DFT results

GGA-PBEsol gives the (552)[11̄0] STGB in β-Sn (remark: not checked against measurements; the work of separation may be too high; may depend on the cell's size; the boundary is a wide layer) a work of separation of 1.00 J/m².
r²SCAN+rVV10 predicts that ZrO₂ in the polar orthorhombic Pca2_1 structure with Y replacing 6.25% and Si replacing 3.12% of the cations, charge-balanced by vacancies on 1.56% of the O sites (no applied stress, one SQS realization with cell contents Zr₂₉Y₂SiO₆₃) has an effective coordination number of Y of 6.7, a mean bond length of Y of 2.265 Å, an effective coordination number of Zr of 6.5, a mean bond length of Zr of 2.139 Å, an effective coordination number of Si of 4.0 and a mean bond length of Si of 1.679 Å.
r²SCAN+rVV10 predicts that the ligand transfer F* + AlCl2(CH3) → Cl* + AlFCl(CH3), which hands Cl to a top Zr atom (originally bonded to 6 F) on (100) surface of β-ZrF₄ (surface unit cell of 1.54 nm²) (remark: this method missed its lab check on barriers; a higher saddle may lie on the way) has an activation barrier (from the adsorbed state) of 0.02 eV, a transition-state energy (relative to the separated reactants) of -1.83 eV, a reverse barrier (from the adsorbed products) of 0.19 eV and an overall barrier (largest rise from any state to a later one, desorption included) of 2.03 eV.
rev-vdW-DF2 predicts that CF adsorbed on bare NiAl(110) (coverage 1.08 per nm², reacted: split into C (on Al and Ni) and F (on Al), 1 C-F bond opened) (remark: the same calculation in r2SCAN+rVV10 missed its lab check; other products may be lower) has a reactive adsorption energy from the gas (negative if exothermic) of -5.51 eV.
optB88-vdW//rev-vdW-DF2 gives the loss of one Si atom from adsorbed SiCHCH₂ to the Cu(111) surface, leaving CH₂CH* and Si* (remark: not checked against measurements) a reaction energy (each species adsorbed separately) of 0.95 eV.
scalar-relativistic Hartree-Fock predicts that a two-atom system of uncharged H and Cd in free space (lowest-energy state found, zero impact parameter, as a function of c.m. collision energy) (remark: not checked against measurements) has a distance of closest approach (at 1000 eV) of 0.197 Å and a distance of closest approach (at 3000 eV) of 0.1056 Å.
LDA gives polar orthorhombic (Pca21) Hf₀.₅Zr₀.₅O₂ with Gd on 6.25% of the cation sites and compensating vacancies on 1.56% of the O sites (film orientation (111), -1% biaxial strain, single quasi-random Hf₁₅Zr₁₅Gd₂O₆₃ supercell, lowest unconstrained path located for switching 32 formula units) (remark: not checked against measurements) a switching barrier of 35.8 meV per formula unit.
transition-state theory on ωB97M-V//r²SCAN+rVV10 predicts that the reaction Si-H* + Hf(MeCp)2Me2 → Si-Me* + HfH(MeCp)2Me (Hf(MeCp)2Me2 = dimethylbis(methylcyclopentadienyl)hafnium) on Si(100)-(2×1) with two H per dimer, one on each dimer atom (surface cell area 1.18 nm², p = 10 Pa) (remark: r2SCAN+rVV10 missed its lab check on sticking probabilities; crowded by its periodic images; with estimated vibrations) has a log10 of the rate constant of the reaction from the adsorbed state in s⁻¹ (250 °C) of -1.0.
r²SCAN ΔSCF on r²SCAN+rVV10 geometries predicts that a Cl atom (bonded to 3 Mo of the surface; one of 2 alike) of reacted AlCl3 (split into AlCl (on Mo) and 2 × Cl (on Mo)) on bare (110)-oriented molybdenum surface (adsorbed at a surface density of 0.89 × 10¹⁴ per cm²) (remark: its lab check passed, but had no case like this; other products may be lower) has a core-level Cl 2p3/2 binding energy (from the Fermi level, calibrated to one measured line) of 199.42 eV.
r²SCAN predicts that a hydrogen–vacancy defect pair (Hᵢ–V_As) in GaAs (net charge +2 e) has a Bader charge of Ga (one atom 2.0 Å from the defect's centre) of 0.74 e, a Bader charge of Ga (mean over 2 atoms 3.0 Å from the defect's centre) of 0.63 e, a Bader charge of Ga (one atom 3.1 Å from the defect's centre) of 0.64 e, a Bader charge of As (mean over 3 atoms 3.7 Å from the defect's centre) of -0.66 e, a Bader charge of As (mean over 5 atoms 4.1 Å from the defect's centre) of -0.65 e and a Bader charge of As (mean over 3 atoms 4.3 Å from the defect's centre) of -0.65 e.
PBEsol on HSE06 geometries gives magnesium at the gallium position (Mg_Ga) in beta-Ga₂O₃ (No. 12) (charge +1, spin 1, on the Ga site with 6 O at a mean 2.00 Å, about C1 symmetry, nucleus: Mg with 6 O at 1.99 to 2.15 Å, part of the defect, 2.15 Å from the atom with the most spin) a quadrupole coupling eQVzz/h of ²⁵Mg of 4.12 MHz and a net spin on the atom (in its Voronoi cell) of -0.005 electrons.
rev-vdW-DF2 predicts that the reaction Ru(chd)* → Ru(cyclo[CH2CHCHCHCHCH])* + H* on Ru/Si-terminated CsCl-type RuSi(110) (chd: 1,3-cyclohexadiene) (remark: the barrier may be too low, as DFT didn't follow the whole path) has a C-H distance in the transition state (breaking bond) of 1.46 Å, a magnitude of the transition state's imaginary frequency (rigid slab) of 645 cm-1, a net Bader charge on the adsorbate in the transition state of -0.01 e and a zero-point correction to the forward barrier of -0.14 eV.
PBE0-D3(BJ)//ωB97X-D3(BJ) predicts that the gas-phase dissociative electron attachment e⁻ + GeCl4(PMe3) → GeCl3(PMe3)⁻ (as loosely held pieces) + Cl (remark: not checked against measurements) has a thermochemical threshold energy at 0 K of 0.17 eV.
r²SCAN ΔSCF on r²SCAN+rVV10 geometries gives a surface Ru atom (bonded to 9 Ru, and to O of the adsorbate; 1.2 Å below the adsorbate-free surface's top heavy atom) beside intact adsorbed acetylacetone (enol) on Ru(0001)-p(2×2)-O (θ = 1/4, hcp sites) (adsorbed at a surface density of 0.99 × 10¹⁴ per cm²) (remark: its lab check passed, but had no case like this) a core-level Ru 3d5/2 binding energy (from the Fermi level, calibrated to one measured line) of 279.71 eV, a core-level Ru 3d5/2 binding-energy shift (relative to the substrate's own line) of -0.28 eV, an initial-state part of the Ru 3d5/2 shift (relative to the substrate's own line) of -0.23 eV and a final-state (screening) part of the Ru 3d5/2 shift (relative to the substrate's own line) of -0.05 eV.
LAK on r²SCAN geometries gives Si₃Ge:In (P-4m2, [In] = 3.8×10²⁰ cm⁻³, 1.04% of Si sites) (ordered alloy, periodic array of neutral dopants, site beside 2 Si and 2 Ge, at the undoped r2SCAN lattice, site symmetry mm2, no spin-orbit coupling) (remark: the same calculation in HSE06 missed its lab check; another form is close in energy, and other methods may prefer it) an optical effective mass (undoped host with as many holes in rigid bands) of 0.340 m_e and a unscreened plasma energy (undoped host with as many holes in rigid bands) of 1.24 eV.
ωB97M-V//ωB97X-D3(BJ) gives gaseous SeHBr (name: bromohydridoselenium) a change in the cation's energy on relaxing from the neutral's geometry of -0.08 eV and a change in the anion's energy on relaxing from the neutral's geometry of -1.21 eV.
transition-state theory on rev-vdW-DF2//r²SCAN+rVV10 gives bis(ethylcyclopentadienyl)ruthenium adsorbed on a full inhibitor layer of butanethiol (bound by BuSH + OH* → C4H9S* + H2O; 2.7 per nm²), less one molecule per cell, on amorphous TiO2 with 4.1 OH per nm² (1.46 nm² cell) (remark: not checked against measurements; one patch of a glass that a learned potential made; with estimated vibrations) a Arrhenius activation energy of molecular desorption (250 °C) of 0.63 eV, a log10 of the rate constant of molecular desorption in s⁻¹ (150 °C) of 10.8 and a log10 of the rate constant of molecular desorption in s⁻¹ (250 °C) of 12.2.
ωB97M-V//r²SCAN+rVV10 predicts that the reaction Hf(dmae)* + 3 F* → Hf vacancy + HfF3(dmae)(g) (dmae = 2-dimethylaminoethoxide) at a top Hf atom (originally bonded to already come out onto the surface, 6.3 Å from its site, and has 6 F) on fluorinated monoclinic HfO2(-111), with 18.3 F per nm² (in a rebuilt form of the surface, 1.31 nm² cell) (remark: not checked against measurements; the surface has many rebuilt forms, and lower ones may exist; the surface is metastable, as it has a lower form) has a desorption energy of the etch product of 3.44 eV.
r²SCAN predicts that the Σ11 (113)/[11̄0] symmetrical tilt grain boundary in fcc rhodium (remark: this method missed its lab check) has a grain boundary energy of 0.515 J/m² and an excess volume per area of 0.12 Å.
optB88-vdW//r²SCAN+rVV10 predicts that the reaction [C4H10N]* + Ru(tmm)(CO)3 → [C4H10N]Ru(tmm)(CO)2* + CO (Ru(tmm)(CO)3 = tricarbonyl(trimethylenemethane)ruthenium) at a full inhibitor layer of butylamine (bound by BuNH2 → C4H10N* + ½ H2; 5.6 per nm²) on pristine TiN(100) (1.78 nm² surface unit cell) (remark: not checked against measurements; from a constrained structure, not a true saddle) has a transition-state energy (relative to the separated reactants) of 3.51 eV.
r²SCAN predicts that interstitial H in a non-crystalline In-Ga-Zn mixed oxide (In:Ga:Zn = 1:1:4 by moles of metal) (total charge -1, r(H–Zn) = 1.68 Å, r(H–In) = 1.83 Å, r(H···O) = 2.25 Å to the nearest O) (remark: a learned potential made the glass; this method's wavenumbers just missed their lab check) has a highest harmonic wavenumber of H of 1488 cm-1 and a Bader charge of H of -0.38 e.
transition-state theory on rev-vdW-DF2//r²SCAN+rVV10 predicts that tricarbonyl(cycloheptatriene)molybdenum adsorbed on a full inhibitor layer of acetic acid (bound by AcOH + NH2* → C2H3O2* + NH3; 4.3 per nm²) on amorphous Si₃N₄ with 4.3 NH₂ and 4.3 NH per 100 Å² of surface (1.16 nm² surface unit cell) (remark: not checked against measurements; one patch of a glass that a learned potential made; the slab has a lower form; with estimated vibrations) has a Arrhenius activation energy of molecular desorption (250 °C) of 0.65 eV, a log10 of the rate constant of molecular desorption in s⁻¹ (150 °C) of 10.2, a log10 of the rate constant of molecular desorption in s⁻¹ (250 °C) of 11.7 and a log10 of the rate constant of molecular desorption in s⁻¹ (350 °C) of 12.7.
r²SCAN+rVV10 predicts that antipolar Pbca-HfO₂ with 3.12% of the host cations replaced by calcium and 1.56% of the oxygen sites left vacant to compensate (coherent with the (001) plane of the polar phase at -1% biaxial strain, in its own most stable orientation, one SQS supercell (Hf₃₁CaO₆₃)) (remark: not checked against measurements) has an energy relative to the polar Pca21 film of -23.0 meV per formula unit.
ωB97X-D3(BJ) predicts that gaseous Ti(O)H (name: hydridooxotitanium) has a Hirshfeld charge on the Ti atom of 0.68 e, a Hirshfeld charge on the O atom of -0.46 e, a Hirshfeld charge on the H atom of -0.22 e, a Hirshfeld spin population on the Ti atom of 1.04, a Hirshfeld spin population on the O atom of -0.05 and a Hirshfeld spin population on the H atom of 0.01.
HSE06 (relaxed in HSE06) predicts that oxygen interstitial (O_i) in a-InGaZnO₄ quenched at a rate of 270 K/ps (at a site where it rests at charge 0 as a peroxide ion, with O bonded to In at 2.18 Å, In at 2.21 Å, and O bonded to In at 2.11 Å) (remark: a learned potential made the glass; not checked against measurements, and a related check on crystals missed; one site in one model) has an effective correlation energy U of -1.16 eV.
PBE0-D3(BJ)//ωB97X-D3(BJ) predicts that the gas-phase dissociation Ga(O)H → GaH + O (remark: not checked against measurements) has a bond dissociation energy at 0 K of 4.20 eV.
r²SCAN with HSE06 band edges gives a tungsten interstitial defect (Wᵢ) in alpha-Al₂O₃ (remark: a lower state may be missing) a highest stable charge of 6 e and a lowest stable charge of -2 e.
ωB97M-V//ωB97X-D3(BJ) predicts that the gas-phase dissociation MoO2Cl(OtBu)⁺ → MoO2(OtBu) + Cl⁺ (remark: not checked against measurements) has a dissociation energy at 0 K of 7.18 eV.
ωB97M-V//ωB97X-D3(BJ) predicts that the gas-phase dissociative electron attachment e⁻ + SiCpMe3 → SiCpMe2 + CH3⁻ (remark: not checked against measurements) has a thermochemical threshold energy at 0 K of 3.97 eV.
harmonic transition-state theory on optB88-vdW//rev-vdW-DF2 predicts that AlI₂* + CuI* → AlI₃* + Cu* on θ-CuAl₂(001) (Al termination) (remark: the same calculation in rev-vdW-DF2 missed its lab check on barriers; the saddle is only one stage's, and another may be higher; DFT didn't follow the whole path) has a log10 of the forward rate constant in s⁻¹ (200 °C, per site at unit coverages) of 6.7, a log10 of the forward rate constant in s⁻¹ (300 °C, per site at unit coverages) of 7.7 and a log10 of the forward rate constant in s⁻¹ (400 °C, per site at unit coverages) of 8.3.
RPBE//r²SCAN+rVV10 predicts that the removal of one surface atom as ZrF4(g) on initially clean m-ZrO₂(1̄11) after O → 2 F exchange at 10.5 O sites per nm² (surface unit cell of 1.33 nm²) (remark: not checked against measurements; a rebuilt layer, which a real surface needn't reach; an upper bound) has a removal energy (at the easiest site found, with any ligands taken from the surface) of 0.05 eV.
scalar-relativistic r²SCAN gives an isolated pair of neutral Li and Ca atoms (lowest electronic state found, the interaction energy over the bare nuclei's repulsion) (remark: not checked against measurements) a screening function (0.7 Å apart) of 0.0644, a screening function (0.8 Å apart) of 0.0506, a screening function (0.9 Å apart) of 0.0389, a screening function (1 Å apart) of 0.0294, a screening function (1.1 Å apart) of 0.0221 and a screening function (1.2 Å apart) of 0.0166.